Calculations on Ni₂CaO₄ (Pnma, no. 62) with r2SCAN+U yield a magnetic polarization J of 0.34 T and a P(EF) of 100 %. Calculations on VMn₅Cl₁₂ (C2/m, no. 12) with r2SCAN+U+rVV10 yield a magnetic polarization J of 0.23 T. Calculations on CrTlLi₂Br₆ (R3, no. 146) with r2SCAN+U+rVV10 yield a magnetic polarization J of 0.13 T. With r2SCAN+rVV10, we obtain for NpMnRbS₄ (P2₁/m, no. 11) a magnetic polarization J of 0.47 T and a P(EF) of 100 %. With r2SCAN+rVV10, we obtain for Eu4AsSe3 (I4/mmm) a magnetic polarization J of 1.41 T and a P(EF) of 100 %. With DFT (r2SCAN), we obtain for AlCu₃Nb₂ (P6₃/mmc, no. 194) a magnetic polarization J of 0.24 T and a P(EF) of -53 %. With r2SCAN+U, we obtain for Mn₃Ni₂O₈ (C2/m, no. 12) a magnetic polarization J of 0.45 T. With DFT (r2SCAN), we obtain for Cr₂ScB₆ (P6/mmm, no. 191) a magnetic polarization J of 0.52 T and a P(EF) of 42 %. With DFT (r2SCAN), we obtain for PdNi₃Co₄ (C2/m, no. 12) a magnetic polarization J of 1.30 T and a P(EF) of -71 %. With r2SCAN+rVV10, we obtain for Pu₂ScCs₃Se₆ (C2/m, no. 12) a magnetic polarization J of 0.30 T. With DFT (r2SCAN), we obtain for CuB2S4O16 (P-1) a magnetic polarization J of 0.042 T. Calculations on In₂Sr₁₀N₃ (C2/m, no. 12) with r2SCAN+rVV10 yield a magnetic polarization J of 0.025 T and a P(EF) of 81 %.